DFT results

When palmierite-type Ba3O8V2 is calculated with r²SCAN+rVV10, the B0 is 84 GPa.
When Ca3Ge4Ru4 [I-43m] is calculated with r2SCAN, the B0 is 117 GPa.
We ran r2SCAN on Al12Mg16Ti [I-43m] and found that its B0 is 55 GPa.
When Sb4Sc5Te [Immm] is calculated with r²SCAN+rVV10, the B0 is 72 GPa.